{"formula": "bare Mo(110)", "case": "bis(acetylacetonato)dioxomolybdenum adsorbed on a full inhibitor layer of bis(dimethylamino)dimethylsilane (bound by SiMe2(NMe2)2 → SiC6H17N2* + ½ H2; 2.0 per nm²), 1.54 nm² cell", "xc": "r2SCAN+rVV10", "remark": "it binds more strongly between the inhibitors; the adsorbed precursor is ionized, so this holds only at about one per cell", "minimum interatomic distance between Mo of the adsorbed molecule and H of the inhibitor layer [Å]": 3.05, "z(Mo, precursor) − z(top heavy atom, undisturbed layer) [Å]": 0.8, "net molecular charge in the adsorbed state (Bader partitioning) [e]": -0.60}
{"formula": "bare TiN(100)", "case": "tricarbonyl(cycloheptatriene)molybdenum adsorbed on a full inhibitor layer of acetic acid (bound by AcOH → C2H3O2* + ½ H2; 5.6 per nm²), 1.78 nm² cell", "xc": "r2SCAN+rVV10", "minimum interatomic distance between Mo of the adsorbed molecule and H of the inhibitor layer [Å]": 3.20, "z(Mo, precursor) − z(top heavy atom, undisturbed layer) [Å]": 3.0, "net molecular charge in the adsorbed state (Bader partitioning) [e]": 0.00}